DFT results

formula, method, remark, result
"non-crystalline Si₀.₉₂₉N₀.₀₇₁:H (16 at.% H, 2.285 g/cm3)", r2SCAN+rVV10, a learned potential made the glass, harmonic cV at 100 K 0.298 J/g·K; harmonic cV at 150 K 0.468 J/g·K; harmonic cV at 200 K 0.603 J/g·K; harmonic cV at 250 K 0.702 J/g·K; harmonic cV at room temperature 0.774 J/g·K; harmonic cV at 400 K 0.866 J/g·K
amorphous As39Se55S6, r2SCAN+rVV10, a learned potential made the glass, harmonic cV at 500 K 0.328 J/g·K; harmonic cV at 600 K 0.330 J/g·K